Computed values

crystal  method  remark  thermochemical reaction threshold ΔE(0 K) [eV]
gas-phase ion-pair formation e⁻ + Mg(SiMe3)Cl → Mg(SiMe3)⁺ + Cl⁻ + e⁻  PBE0-D3(BJ)//ωB97X-D3(BJ)  not checked against measurements  7.04
gas-phase electron-impact dissociative ionization e + HfF₄(AsH₃) → HfF₃(AsH₃)⁺ + F + 2e  CCSD(T)//ωB97X-D3(BJ)  not checked against measurements  13.10
gas-phase dissociative electron attachment e⁻ + La(NH2)(OEt)2 → La(OEt)2⁻ + NH2  r2SCAN-D4//ωB97X-D3(BJ)  not checked against measurements  3.17
the gas-phase dissociative electron attachment e⁻ + Ti(NH2)3(NMe2) → Ti(NH2)2(NMe2)⁻ + NH2  CCSD(T)//ωB97X-D3(BJ)  not checked against measurements; a ground state's spin is unsure  3.91
gas-phase dissociative ionization e⁻ + Ru(NMe2)3 → Ru(NMe2)2 + NMe2⁺ (rearranged) + 2 e⁻  ωB97M-V//ωB97X-D3(BJ)  not checked against measurements  8.71
gas-phase dissociative electron attachment e⁻ + PH(NEt2)2 → PH(NEt2) + NEt2⁻  PBE0-D3(BJ)//ωB97X-D3(BJ)  not checked against measurements  2.07
gas-phase ion-pair formation e⁻ + Y(OH)(OEt)2 → Y(OEt)2⁺ + OH⁻ + e⁻  ωB97M-V//ωB97X-D3(BJ)  not checked against measurements  8.95
gas-phase ion-pair formation e⁻ + Co(CO)(NO)(PMe3) → Co(CO)(NO)⁻ + PMe3⁺ + e⁻  ωB97M-V//ωB97X-D3(BJ)  not checked against measurements; spin-contaminated  7.81